fcc Ir in Fm-3m, (001) surface, 5.8 Å film / DFT (LDA) / work function 5.48 eV; vs experimental value: work function = 5.67 eV (fcc, single crystal, (001) face)
Ge3C in P-4m2 / GFN1-xTB (tight binding) / volume 18.3 Å³/atom
(010)-oriented Li<sub>4</sub>Cl<sub>3</sub>Br surface in C2/m, #12, slab thickness = 5.5 Å / DFT-PBE / electron affinity 1.94 eV
AlGaInAs<sub>3</sub> in Cm, #8, neutral indium on the aluminum site (InAl) (site 2 of 2), 36-atom cell, μ<sub>i</sub> = μ<sub>i</sub>(pure element) / DFT (LDA) / formation energy 0.64 eV